When the reaction Ga-O + H2O → Ga-OH + H-O of one molecule with one Ga-O bond in a-InGaZnO4 (at a typical 1.87 Å Ga–O bond (attacked Ga with CN = 5 to O, leaving O bound to 1 Ga + 2 Zn + 1 In, angles 103°, 106° and 131° to the bond)) is calculated with transition-state theory on r²SCAN+rVV10 (remark: not checked against measurements; a learned potential made the glass; other bonds change too; may be several orders of magnitude too high; the search is unsure in glasses with a metal; includes the molecule's move from another atom, where it may react more easily; rough, as the saddle's unstable mode wasn't resolved; the attacked bond doesn't fully break; no tunnelling or back reaction), the log10(k/s⁻¹) at 25 °C, with the molecule already next to the bond is -7.9. When F migration toward the Sc-terminated (010) face of ScSi from below (cell axes with c < a < b, adsorbed F at 10.3 nm⁻² (6/cell), least-bound atom only, rest left on the surface, outward from its best site 2.15–4.3 Å into the slab to its best site in the top 2.15 Å) is calculated with BEEF-vdW + harmonic transition-state theory on rescaled rev-vdW-DF2 geometries and vibrations (remark: not checked against measurements; a whole plane shifted sideways, so it may depend on the slab's size; the saddle leads to a state with a displaced host atom; the saddle leads to a state with another adatom moved), the log10 of the rate coefficient in 1/s at 200 °C is 1.7, the log10 of the rate coefficient in 1/s at 300 °C is 3.7 and the log10 of the rate coefficient in 1/s at 400 °C is 5.1.